{"formula": "surface reaction MoCl5(ads) + AlH2(ads) → MoCl4(ads) + AlH2Cl(ads) on Mo(110)", "xc": "r2SCAN+rVV10//rev-vdW-DF2", "remark": "the same calculation in rev-vdW-DF2 missed its lab check; only an estimate, as no saddle converged", "activation barrier from the separately adsorbed reactants [eV]": 0.40}
{"formula": "the reaction CH3C(O)2CHC(CH)O* + O* → CH3C(O)2CHC(C)O* + OH* on Ru(10-11)", "xc": "optB88-vdW//rev-vdW-DF2", "remark": "the same calculation in rev-vdW-DF2 missed its lab check", "activation barrier from the separately adsorbed reactants [eV]": 1.69}
{"formula": "the reaction Rh(CH2CHCHCH2)* + O* → Rh* + CH2CHCHCH2O* on Rh(111)", "xc": "RPBE//rev-vdW-DF2", "remark": "the saddle is only one stage's, and another may be higher; DFT didn't follow the whole path", "activation barrier from the separately adsorbed reactants [eV]": 1.81}
{"formula": "surface reaction CCH2CH2CHCCH2CHC* + O* ⟶ CCH2CH2CCCH2CHC* + OH* on the Ir(211) slab", "xc": "r2SCAN+rVV10//rev-vdW-DF2", "remark": "the same calculation in rev-vdW-DF2 missed its lab check", "activation barrier from the separately adsorbed reactants [eV]": 1.47}